* α-cristobalite SiO2(101) surface with 4.9 single silanol groups per nm², band of the Si-O stretch of OH bonded to Si (one mode per cell) at the reacting site after the step O-HfCl(OH)2* + H2O → O-Hf(OH)3* + HCl (earlier: HfCl4 binds at O-H and loses Cl as HCl, then H2O replaces the grafted group's Cl with OH, releasing HCl (twice)), cell area 1.6 nm²: r²SCAN+rVV10 (remark: the product may have lower forms) mean internuclear distance r of the bonds taking part in the stretch 1.616 Å, interatomic force constant along the bond axis, from the Cartesian Hessian 28.1 eV/Å²